DFT results

When YOCl (R-3m) (orbitals: Cl O Y) is calculated with r2SCAN+D4, the exfoliation energy is 9.8 meV/Å², the share of Cl s at the top of a free layer's filled states is 0.0 %, the share of Cl p at the top of a free layer's filled states is 36 %, the share of O s at the top of a free layer's filled states is 0.0 %, the share of O p at the top of a free layer's filled states is 60 % and the share of Y s at the top of a free layer's filled states is 0.0 %.

We ran r2SCAN, of the electrons alone, at long wavelengths on As₈P₈Te₄ (#2) and found that its refractive index is 2.846 and its birefringence is 0.440.

When copper pyrophosphate (#44) is calculated with r2SCAN, the density is 3.30 g/cm³ and the cohesive energy is 4.90 eV/atom. When Cu2P2O7 (C2/c) is measured, the density is 4.15 g/cm³.

We ran r2SCAN+U fit to orders on Ac₂NiMnO₆ (#87) (transition: Curie) and found that its Curie-Weiss temperature by the fit to orders is 432 K, its magnon bandwidth by the fit to orders is 245 meV and its spin-wave stiffness by the fit to orders is 158 meV Å².